{"formula": "Ca₄MgRu", "sg": "F4̄3m, No. 216", "xc": "r2SCAN, from the optical spectrum", "Drude plasma energy ħω_p [eV]": 1.42}
{"formula": "Nb2ON2F", "sg": "Cmmm", "case": "wavelength: 633, thickness: 10", "xc": "PBEsol, from the optical spectrum", "Drude plasma energy ħω_p [eV]": 4.64}
{"formula": "YMg₃Hf₁₂C₄N₁₂", "sg": "R3̄m, No. 166", "xc": "r2SCAN, from the optical spectrum", "Drude plasma energy ħω_p [eV]": 4.99}
{"formula": "In6SnO7(OH)7", "sg": "P1", "case": "wavelength: 633, thickness: 10", "xc": "r2SCAN, from the optical spectrum", "Drude plasma energy ħω_p [eV]": 2.61}
{"formula": "LiPo₄Te₃", "sg": "P4/nmm, No. 129", "xc": "r2SCAN, from the optical spectrum", "Drude plasma energy ħω_p [eV]": 7.12}
{"formula": "MgIn", "sg": "I4₁/a, No. 88", "xc": "r2SCAN, from the optical spectrum", "Drude plasma energy ħω_p [eV]": 4.94}
{"formula": "Ti₂TaN₃", "sg": "P6₃/mmc, No. 194", "xc": "r2SCAN, from the optical spectrum", "Drude plasma energy ħω_p [eV]": 3.29}
{"formula": "Tb₂Rh₅P₂", "sg": "P4/mmm, No. 123", "xc": "r2SCAN, from the optical spectrum", "Drude plasma energy ħω_p [eV]": 3.65}